| compound | system | method | remark | ΔΔE_TS (covered − clean, each vs. gas phase) [eV] |
|---|---|---|---|---|
| SiCH₃* dissociation to CH₃* + Si* on C/Mo(110) with 12.5 C atoms/nm² | 1.12 nm² cell | optB88-vdW//rev-vdW-DF2 | the same calculation in rev-vdW-DF2 missed its lab check on clean surfaces' barriers; the layer has a lower arrangement that the search missed; the barrier may be too high, as the path starts above the reactants' lowest state; the surface itself rearranges; counts from the reactant's rearranged layer; the top may be too high, as its layer is in a higher form than the reactant's; may include a further rebuilding of the surface; the barrier may be too low, as DFT didn't follow the whole path | 0.27 |